Computed values

| crystal | space group | method | result |
|---|---|---|---|
| CaCuO₂ | Cmcm | r2SCAN shifted to the HSE06 gap | n(0) 2.16; high-frequency relative permittivity 4.68; optical constant n at 589 nm 2.29; birefringence Δn at long wavelengths 0.772; Δn(589 nm) 1.005; absorption threshold for vertical transitions at α = 1 μm⁻¹ 3.68 eV |
| CuSe₂Br₆ | P1̄ | r2SCAN+rVV10 shifted to the HSE06 gap | n(0) 2.49; high-frequency relative permittivity 6.20; optical constant n at 589 nm 2.95; birefringence Δn at long wavelengths 0.560; Δn(589 nm) 1.809; absorption threshold for vertical transitions at α = 1 μm⁻¹ 1.55 eV |
| C16H13FO3S | P-1 | r2SCAN+rVV10 shifted to the HSE06 gap | n(0) 1.78; high-frequency relative permittivity 3.18; optical constant n at 589 nm 1.83; birefringence Δn at long wavelengths 0.252; Δn(589 nm) 0.288; Abbe number (ν_d) 21 |
| GaTeI | Pmn2₁ | r2SCAN+rVV10 shifted to the HSE06 gap | n(0) 2.58; high-frequency relative permittivity 6.65; optical constant n at 589 nm 2.85; birefringence Δn at long wavelengths 0.062; Δn(589 nm) 0.143; absorption threshold for vertical transitions at α = 1 μm⁻¹ 2.59 eV |
| Zn₂(SO₃)(SO₄) | P1̄ | r2SCAN shifted to the HSE06 gap | n(0) 1.71; high-frequency relative permittivity 2.93; optical constant n at 589 nm 1.73; birefringence Δn at long wavelengths 0.087; Δn(589 nm) 0.092; Abbe number (ν_d) 55 |
| KYTeS | R3m | r2SCAN+rVV10 shifted to the HSE06 gap | n(0) 2.36; high-frequency relative permittivity 5.59; optical constant n at 589 nm 2.58; birefringence Δn at long wavelengths 0.144; Δn(589 nm) 0.260; absorption threshold for vertical transitions at α = 1 μm⁻¹ 2.94 eV |
| Ba₂Sr₂Sb₂S | I4/mmm | r2SCAN+rVV10 shifted to the HSE06 gap | n(0) 2.80; high-frequency relative permittivity 7.86; optical constant n at 589 nm 3.55; birefringence Δn at long wavelengths 0.143; Δn(589 nm) 0.228; absorption threshold for vertical transitions at α = 1 μm⁻¹ 1.29 eV |
| Cr5(PO4)4 | P-1 | r2SCAN+U shifted to the HSE06 gap | n(0) 1.76; high-frequency relative permittivity 3.11; optical constant n at 589 nm 1.80; birefringence Δn at long wavelengths 0.059; Δn(589 nm) 0.080; Abbe number (ν_d) 18 |